Crystal & Space group & System & Functional & Remark & Result \\
\hline
β-CuSe & - & r2SCAN structure, axes a < b < c & LAK & - & G/A (ballistic) across (111) 0.377 ×10¹⁵ S/m² \\
alpha-NbPt₃ & - & r2SCAN structure, axes a < c < b & LAK & - & G/A (ballistic) across (111) 0.494 ×10¹⁵ S/m² \\
La4As3 & I-43d & r2SCAN structure & LAK & without dispersion, so weakly bound layers or chains may lie too far apart & G/A (ballistic) across (001) 0.331 ×10¹⁵ S/m²; G/A (ballistic) across (110) 0.323 ×10¹⁵ S/m²; G/A (ballistic) across (111) 0.325 ×10¹⁵ S/m² \\
pašavaite (Pd₃Pb₂Te₂) & - & r2SCAN structure, axes a < c < b & HSE06 & - & G/A (ballistic) across (111) 0.212 ×10¹⁵ S/m² \\
2H Cu₃Al martensite & - & r2SCAN structure, axes a < c < b & PBEsol & - & G/A (ballistic) across (001) 0.946 ×10¹⁵ S/m²; G/A (ballistic) across (100) 1.06 ×10¹⁵ S/m²; G/A (ballistic) across (010) 0.956 ×10¹⁵ S/m²; G/A (ballistic) across (110) 1.01 ×10¹⁵ S/m²; G/A (ballistic) across (101) 1.02 ×10¹⁵ S/m²; G/A (ballistic) across (011) 0.975 ×10¹⁵ S/m² \\
tetragonal Ba1 Ge3 Pd1 & I4mm & r2SCAN structure & LAK & - & G/A (ballistic) across (001) 0.364 ×10¹⁵ S/m²; G/A (ballistic) across (100) 0.502 ×10¹⁵ S/m²; G/A (ballistic) across (110) 0.499 ×10¹⁵ S/m²; G/A (ballistic) across (101) 0.490 ×10¹⁵ S/m²; G/A (ballistic) across (111) 0.492 ×10¹⁵ S/m² \\
B2 AuZn & Pm-3m & r2SCAN structure & r²SCAN & the lattice has imaginary phonons at 295 K in one or more functionals & G/A (ballistic) across (001) 0.913 ×10¹⁵ S/m²; G/A (ballistic) across (110) 0.893 ×10¹⁵ S/m²; G/A (ballistic) across (111) 0.930 ×10¹⁵ S/m² \\
tetragonal Lu1 Ni4 P2 & P4₂/mnm & r2SCAN structure & LAK & - & G/A (ballistic) across (001) 0.521 ×10¹⁵ S/m²; G/A (ballistic) across (100) 0.401 ×10¹⁵ S/m²; G/A (ballistic) across (110) 0.425 ×10¹⁵ S/m²; G/A (ballistic) across (101) 0.505 ×10¹⁵ S/m²; G/A (ballistic) across (111) 0.489 ×10¹⁵ S/m² \\
Li3Pd & Fm-3m & r2SCAN structure & LAK & - & G/A (ballistic) across (001) 0.590 ×10¹⁵ S/m²; G/A (ballistic) across (110) 0.540 ×10¹⁵ S/m²; G/A (ballistic) across (111) 0.576 ×10¹⁵ S/m² \\
Pd5ZnP & P4/mmm & r2SCAN structure & r2SCAN + SOC & - & G/A (ballistic) across (001) 0.546 ×10¹⁵ S/m²; G/A (ballistic) across (100) 0.413 ×10¹⁵ S/m²; G/A (ballistic) across (110) 0.454 ×10¹⁵ S/m²; G/A (ballistic) across (101) 0.481 ×10¹⁵ S/m²; G/A (ballistic) across (111) 0.481 ×10¹⁵ S/m² \\
LuCuSn & P63mc & r2SCAN structure & r2SCAN + SOC & - & G/A (ballistic) across (0001) 0.0854 ×10¹⁵ S/m²; G/A (ballistic) across (101̄0) 0.145 ×10¹⁵ S/m²; G/A (ballistic) across (112̄0) 0.149 ×10¹⁵ S/m²; G/A (ballistic) across (101̄1) 0.135 ×10¹⁵ S/m² \\
tetragonal Cu4 S3 Tl1 & P4/mmm & r2SCAN structure & r2SCAN + SOC & - & G/A (ballistic) across (001) 0.132 ×10¹⁵ S/m²; G/A (ballistic) across (100) 0.329 ×10¹⁵ S/m²; G/A (ballistic) across (110) 0.294 ×10¹⁵ S/m²; G/A (ballistic) across (101) 0.309 ×10¹⁵ S/m²; G/A (ballistic) across (111) 0.286 ×10¹⁵ S/m² \\
LaNi4Si & Cmmm & r2SCAN structure, axes c < a < b & PBEsol & - & G/A (ballistic) across (111) 0.612 ×10¹⁵ S/m² \\
Nb₂GaC MAX phase & P6₃/mmc & r2SCAN structure & HSE06 & - & G/A (ballistic) across (0001) 0.342 ×10¹⁵ S/m²; G/A (ballistic) across (101̄0) 0.629 ×10¹⁵ S/m²; G/A (ballistic) across (112̄0) 0.627 ×10¹⁵ S/m²; G/A (ballistic) across (101̄1) 0.624 ×10¹⁵ S/m² \\
tetragonal Ca2 Cu6 P5 & I4/mmm & r2SCAN structure & PBEsol & - & G/A (ballistic) across (001) 0.191 ×10¹⁵ S/m²; G/A (ballistic) across (100) 0.293 ×10¹⁵ S/m²; G/A (ballistic) across (110) 0.295 ×10¹⁵ S/m²; G/A (ballistic) across (101) 0.293 ×10¹⁵ S/m²; G/A (ballistic) across (111) 0.295 ×10¹⁵ S/m² \\
orthorhombic Cu5 K2 Te5 & Cmcm & r2SCAN structure, axes a < b < c & r2SCAN + SOC & without dispersion, so weakly bound layers or chains may lie too far apart & G/A (ballistic) across (001) 0.0485 ×10¹⁵ S/m²; G/A (ballistic) across (100) 0.275 ×10¹⁵ S/m²; G/A (ballistic) across (010) 0.0150 ×10¹⁵ S/m²; G/A (ballistic) across (110) 0.267 ×10¹⁵ S/m²; G/A (ballistic) across (101) 0.270 ×10¹⁵ S/m²; G/A (ballistic) across (011) 0.0345 ×10¹⁵ S/m² \\
D023-ZrGa₃ & - & r2SCAN structure & r²SCAN & - & G/A (ballistic) across (001) 0.296 ×10¹⁵ S/m²; G/A (ballistic) across (100) 0.456 ×10¹⁵ S/m²; G/A (ballistic) across (110) 0.461 ×10¹⁵ S/m²; G/A (ballistic) across (101) 0.453 ×10¹⁵ S/m²; G/A (ballistic) across (111) 0.458 ×10¹⁵ S/m² \\
orthorhombic Pb5 Rh4 & Fmmm & r2SCAN structure, axes a < b < c & r²SCAN & - & G/A (ballistic) across (111) 0.247 ×10¹⁵ S/m² \\
monoclinic Al8 Mo3 & C2/m & - & RPBE & not checked against measurements; it has a gap in HSE06, so may be no metal & G/A (ballistic) across (111) 0.0150 ×10¹⁵ S/m²; mean ballistic G/A, averaged over all planes 0.0171 ×10¹⁵ S/m² \\
Hf₂SnC MAX phase & - & r2SCAN structure & LAK & - & G/A (ballistic) across (0001) 0.392 ×10¹⁵ S/m²; G/A (ballistic) across (101̄0) 0.583 ×10¹⁵ S/m²; G/A (ballistic) across (112̄0) 0.590 ×10¹⁵ S/m²; G/A (ballistic) across (101̄1) 0.586 ×10¹⁵ S/m² \\
hexagonal Au1 Bi1 Ca1 & P6₃mc & r2SCAN structure & LAK & without dispersion, so weakly bound layers or chains may lie too far apart; its Fermi surface is small, so slight doping could change this greatly & G/A (ballistic) across (0001) 0.0268 ×10¹⁵ S/m²; G/A (ballistic) across (101̄0) 0.0425 ×10¹⁵ S/m²; G/A (ballistic) across (112̄0) 0.0422 ×10¹⁵ S/m²; G/A (ballistic) across (101̄1) 0.0394 ×10¹⁵ S/m² \\
orthorhombic Ca5 Ir1 & Pnma & r2SCAN structure, axes c < a < b & r2SCAN + SOC & - & G/A (ballistic) across (001) 0.240 ×10¹⁵ S/m²; G/A (ballistic) across (100) 0.239 ×10¹⁵ S/m²; G/A (ballistic) across (010) 0.226 ×10¹⁵ S/m²; G/A (ballistic) across (110) 0.236 ×10¹⁵ S/m²; G/A (ballistic) across (101) 0.232 ×10¹⁵ S/m²; G/A (ballistic) across (011) 0.242 ×10¹⁵ S/m² \\
tetragonal Ni3 P1 & I4̄ & r2SCAN structure & PBEsol & - & G/A (ballistic) across (001) 0.596 ×10¹⁵ S/m²; G/A (ballistic) across (100) 0.337 ×10¹⁵ S/m²; G/A (ballistic) across (110) 0.333 ×10¹⁵ S/m²; G/A (ballistic) across (101) 0.566 ×10¹⁵ S/m²; G/A (ballistic) across (111) 0.537 ×10¹⁵ S/m² \\
orthorhombic In4 Rh2 Sc5 & Pbam & r2SCAN structure, axes c < a < b & r2SCAN + SOC & - & G/A (ballistic) across (001) 0.410 ×10¹⁵ S/m²; G/A (ballistic) across (100) 0.239 ×10¹⁵ S/m²; G/A (ballistic) across (010) 0.228 ×10¹⁵ S/m²; G/A (ballistic) across (110) 0.240 ×10¹⁵ S/m²; G/A (ballistic) across (101) 0.410 ×10¹⁵ S/m²; G/A (ballistic) across (011) 0.411 ×10¹⁵ S/m² \\
Ta2CrB2 & P4/mbm & r2SCAN structure & HSE06 & - & G/A (ballistic) across (001) 0.217 ×10¹⁵ S/m²; G/A (ballistic) across (100) 0.244 ×10¹⁵ S/m²; G/A (ballistic) across (110) 0.241 ×10¹⁵ S/m²; G/A (ballistic) across (101) 0.233 ×10¹⁵ S/m²; G/A (ballistic) across (111) 0.240 ×10¹⁵ S/m² \\
tetragonal Ag1 Pt5 Si1 & P4/mmm & r2SCAN structure & PBEsol & - & G/A (ballistic) across (001) 0.871 ×10¹⁵ S/m²; G/A (ballistic) across (100) 0.915 ×10¹⁵ S/m²; G/A (ballistic) across (110) 0.894 ×10¹⁵ S/m²; G/A (ballistic) across (101) 0.940 ×10¹⁵ S/m²; G/A (ballistic) across (111) 0.891 ×10¹⁵ S/m² \\
cubic Li2 Pd1 Sb1 & F4̄3m & r2SCAN structure & r2SCAN + SOC & - & G/A (ballistic) across (001) 0.609 ×10¹⁵ S/m²; G/A (ballistic) across (110) 0.619 ×10¹⁵ S/m²; G/A (ballistic) across (111) 0.649 ×10¹⁵ S/m² \\
rock-salt TiN & Fm-3m & - & r2SCAN (VASP) & not checked against measurements & G/A (ballistic) across (001) 1.12 ×10¹⁵ S/m²; G/A (ballistic) across (110) 1.26 ×10¹⁵ S/m²; G/A (ballistic) across (111) 1.32 ×10¹⁵ S/m²; mean ballistic G/A, averaged over all planes 1.25 ×10¹⁵ S/m² \\
tetragonal Ru2 Si2 Y1 & I4/mmm & - & r2SCAN + SOC & not checked against measurements & G/A (ballistic) across (001) 0.666 ×10¹⁵ S/m²; G/A (ballistic) across (100) 0.510 ×10¹⁵ S/m²; G/A (ballistic) across (110) 0.486 ×10¹⁵ S/m²; G/A (ballistic) across (101) 0.541 ×10¹⁵ S/m²; G/A (ballistic) across (111) 0.491 ×10¹⁵ S/m²; mean ballistic G/A, averaged over all planes 0.559 ×10¹⁵ S/m² \\
body-centered cubic Sr & - & r2SCAN structure & r²SCAN & - & G/A (ballistic) across (001) 0.297 ×10¹⁵ S/m²; G/A (ballistic) across (110) 0.284 ×10¹⁵ S/m²; G/A (ballistic) across (111) 0.282 ×10¹⁵ S/m² \\
CsCl-type MgRh & Pm3̄m & - & HSE06 & not checked against measurements & G/A (ballistic) across (001) 0.945 ×10¹⁵ S/m²; G/A (ballistic) across (110) 0.948 ×10¹⁵ S/m²; G/A (ballistic) across (111) 0.981 ×10¹⁵ S/m²; mean ballistic G/A, averaged over all planes 0.955 ×10¹⁵ S/m² \\
tetragonal B4 Ni1 Y1 & I4/mmm & r2SCAN structure & r²SCAN & - & G/A (ballistic) across (001) 0.330 ×10¹⁵ S/m²; G/A (ballistic) across (100) 0.326 ×10¹⁵ S/m²; G/A (ballistic) across (110) 0.320 ×10¹⁵ S/m²; G/A (ballistic) across (101) 0.341 ×10¹⁵ S/m²; G/A (ballistic) across (111) 0.333 ×10¹⁵ S/m² \\